Computed values

1. Bi2TiAlO6 (I4mm, tetragonal): PBEsol formation energy from the elements -2.1 eV per atom
2. PtTi<sub>2</sub>V (Fm-3m, No. 225), neutral Pt-site vacancy, 32 atoms/cell: RPBE D(E) averaged from about 0.4 eV below to about 0.4 eV above E<sub>F</sub> 0.959 states/eV per atom, spin polarisation of the electronic states near the Fermi level -44.39 %, net spin magnetisation per cell 10.32 μB, maximum local spin moment 1.728 μB
3. ordered TiGe<sub>0.5</sub>Si<sub>0.5</sub>O<sub>4</sub> (C2, No. 5): AM05 calculated largest gap near E<sub>F</sub> 4.052 eV, calculated energy gap between occupied and unoccupied states 4.052 eV
4. As<sub>2</sub>Ga<sub>2</sub>InSb(11-20) surface (P3m1, No. 156), 6.4 Å thick film: AM05 electron affinity (EA) 4.3 eV
5. Al2PAs (R3m): LDA (remark: doubtful: it includes the strain energy of another functional's geometry) formation energy from the elements -0.5 eV per atom
6. Zr2N (P42/mnm), (001) surface, 6.6 Å film: PBEsol surface energy σ 2.4 J m-2
7. ordered Mg<sub>0.25</sub>Cd<sub>0.5</sub>Zn<sub>0.25</sub>O (Pm, No. 6), neutral Cd-site vacancy (site 2 of 2), 32 atoms/cell: r2SCAN+D3(BJ) net spin magnetisation per cell 2 μB, maximum local spin moment 0.222 μB
8. MnP-type GeNi(001) surface, 8.6 Å thick film: PET-OMat-S (machine-learned potential) surface energy σ 1.2 J m-2